{"formula": "Ga2Al5P4As3", "sg": "R3m", "xc": "r2SCAN meta-GGA", "mean electron mass [electron masses]": 0.35}
{"formula": "Al2Se2S", "sg": "Cm", "xc": "r2SCAN+D3(BJ)", "mean electron mass [electron masses]": 0.55}
{"formula": "Ag2CdGeSe2S2", "sg": "P1", "xc": "r2SCAN meta-GGA", "mean electron mass [electron masses]": 0.13}
{"formula": "Na2InAlSeS3", "sg": "P1", "xc": "r2SCAN+SOC", "mean electron mass [electron masses]": 0.32}
{"formula": "Cs2NaAlBr6", "sg": "Fm-3m", "xc": "TM", "mean electron mass [electron masses]": 0.36}
{"formula": "SrCaMgBiSb", "sg": "Cmc2_1", "xc": "r2SCAN meta-GGA", "mean electron mass [electron masses]": 0.30}
{"formula": "HfS2Cl2", "sg": "P-1", "xc": "r2SCAN+D3(BJ)", "remark": "doubtful", "mean electron mass [electron masses]": 2.67}
{"formula": "CaMgTl2I6", "sg": "Pm", "xc": "vdW-DF3-opt1", "mean electron mass [electron masses]": 0.55}
{"formula": "Pb3CdSn2S6", "sg": "Amm2", "xc": "rSCAN", "remark": "doubtful: the gap is so narrow that the bands may be inverted", "mean electron mass [electron masses]": 0.34}
{"formula": "SrPbAlNbO6", "sg": "F-43m", "xc": "LAK", "mean electron mass [electron masses]": 1.22}
{"formula": "Mg3ZnSTe3", "sg": "R3m", "xc": "GGA-PBEsol", "mean electron mass [electron masses]": 0.15}
{"formula": "CaYCuSe3", "sg": "Cmcm", "xc": "vdW-DF-cx", "mean electron mass [electron masses]": 0.78}
{"formula": "NaLiH4O2BrI", "sg": "Pm", "xc": "r2SCAN meta-GGA", "mean electron mass [electron masses]": 0.37}
{"formula": "NaTaOCl4", "sg": "C2", "xc": "DFT-LDA", "mean electron mass [electron masses]": 0.88}
{"formula": "Sc2AlGaW2O12", "sg": "P-3", "xc": "GGA-PBEsol", "mean electron mass [electron masses]": 1.41}
{"formula": "K5H4F", "sg": "C2/m", "xc": "HISS", "remark": "doubtful", "mean electron mass [electron masses]": 0.65}
{"formula": "Ag3AuC4N4S4", "sg": "Pm", "xc": "r2SCAN meta-GGA", "mean electron mass [electron masses]": 0.77}
{"formula": "LiBiCl6", "sg": "P312", "xc": "HSE06 hybrid DFT", "mean electron mass [electron masses]": 0.61}
{"formula": "TlBr2I", "sg": "P6_3/mmc", "xc": "DFT-LDA", "mean electron mass [electron masses]": 0.68}
{"formula": "K3NbS4", "sg": "I-43m", "xc": "MGGAC", "mean electron mass [electron masses]": 1.16}
{"formula": "NaRa2O6I", "sg": "Fm-3m", "xc": "WC", "mean electron mass [electron masses]": 0.43}
{"formula": "GaB2NP2", "sg": "P3m1", "xc": "BLYP", "mean electron mass [electron masses]": 0.24}
{"formula": "Cs4AuAgAs2", "sg": "C2/m", "xc": "HSE06 hybrid DFT", "remark": "doubtful", "mean electron mass [electron masses]": 0.40}
{"formula": "SrCaMgAsBi", "sg": "Cmc2_1", "xc": "GLLB-SC", "mean electron mass [electron masses]": 0.15}
{"formula": "K4PtP2S8", "sg": "P-1", "xc": "EV93", "remark": "doubtful", "mean electron mass [electron masses]": 2.51}
{"formula": "Cd4ZnS4Se", "sg": "R3m", "xc": "r2SCAN meta-GGA", "mean electron mass [electron masses]": 0.15}
{"formula": "Ga2IBr", "sg": "C2/m", "xc": "optPBE-vdW", "remark": "doubtful: the gap is so narrow that the bands may be inverted", "mean electron mass [electron masses]": 0.09}
{"formula": "Cd2HgZnS4", "sg": "Amm2", "xc": "r2SCAN meta-GGA", "mean electron mass [electron masses]": 0.13}
{"formula": "AuSbO2", "sg": "P21/m", "xc": "DFT-LDA", "mean electron mass [electron masses]": 0.59}
{"formula": "InSiS3", "sg": "C2/m", "xc": "DFT-LDA", "mean electron mass [electron masses]": 0.41}
{"formula": "Zn5S2Se2Te", "sg": "I-4m2", "xc": "HSE06 hybrid DFT", "mean electron mass [electron masses]": 0.15}
{"formula": "Sr2YAgSe4", "sg": "P2/m", "xc": "GGA-PBEsol", "mean electron mass [electron masses]": 0.41}